DFT results

| crystal | space group | case | method | remark | result |
|---|---|---|---|---|---|
| wolframite-type MgWO₄ | - | Na dopant on a Mg site (NaMg), 1 in 4 | vdW-DF2 | - | total spin magnetic moment of the cell 1 μ_B; highest spin moment of any atom 0.305 μ_B |
| RbLiSnF₆ (112̄0) surface | #149 | 8.1 Å film | HSE12 | - | electron affinity (EA) 3.6 eV |
| UO3 | P212121 | (100) surface, 7.8 Å film | DFT (PBEsol) | - | IP 7.4 eV |
| Ge3Si5C6 | Cm | - | TPSS | - | electronic density of states near the Fermi level (within about 0.4 eV) 0.116 states/eV per atom |
| ordered Hf₁.₅Zr₀.₅N | #12 | F dopant on a N site (FN) (next to 4 Hf and 2 Zr), 1 in 12 | SOGGA | - | electronic density of states near the Fermi level (within about 0.4 eV) 0.658 states/eV per atom |
| NbGeAs | P4/nmm | (100) surface, 5.3 Å film | DFT (LDA) | - | electronic density of states near the Fermi level (within about 0.2 eV) 0.957 states/eV per atom |
| Ag₃InAl₂Se₆ | #82 | - | r2SCAN+rVV10 | doubtful: it includes the strain energy of another functional's geometry | heat of formation -0.6 eV atom⁻¹ |
| SrRh₂SiAs | #107 | - | DFT (PBEsol) | - | electronic density of states near the Fermi level (within about 0.4 eV) 0.529 states/eV per atom |
| Ca₂Pd₃Ag | #166 | neutral Pd monovacancy (VPd), 24-atom cell | vdW-DF3-opt2 | - | electronic density of states near the Fermi level (within about 0.4 eV) 0.417 states/eV per atom |
| LaCuO3 | R-3c | Zr substituting for Cu, 1 in 8 | DFT (r2SCAN) | - | unit cell dimension a 5.548 Å; length of lattice vector c 13.33 Å; mean distance between the dopant and its 6 nearest neighbours 2.053 Å; change in average atomic volume 3.501 % |
| Ti₂Pt₆CuAg₃ | #8 | - | rVV10 | - | electronic density of states near the Fermi level (within about 0.4 eV) 0.451 states/eV per atom |
| SrFeRhP₂ | #119 | - | PBEsol+DMFT | - | maximum long-time d-shell magnetic moment in the paramagnetic phase 0.189 μ_B; instantaneous d-shell moment (maximum over sites) 1.737 μ_B; mass enhancement m*/m 1.211 |
| BaSrUCoO₆ | #216 | - | DFT (PBEsol) | doubtful | electronic density of states near the Fermi level (within about 0.4 eV) 0.532 states/eV per atom; spin polarization near the Fermi level -53.21 %; highest spin moment of any atom 2.386 μ_B |
| HfCo₂Ga | #194 | neutral Ga self-interstitial (Gaᵢ), 32-atom cell | DFT (PBEsol) | - | electronic density of states near the Fermi level (within about 0.4 eV) 0.923 states/eV per atom; spin polarization near the Fermi level -6.47 %; total spin magnetic moment of the cell 1.942 μ_B; highest spin moment of any atom 0.813 μ_B |
| Nb | - | (111)-cut slab, about 11 Å thick, with Ti for the outermost Nb | DFT (PBEsol) | - | average nearest-neighbor distance ⟨dNN⟩ 2.677 Å; out-of-plane distance between the outermost atoms 8.327 Å; distance from a substituent to the closest unsubstituted atom of the slab 2.523 Å |
| CsCuSe | #63 | - | hybrid DFT (HSE06) | - | heat of formation -0.9 eV atom⁻¹ |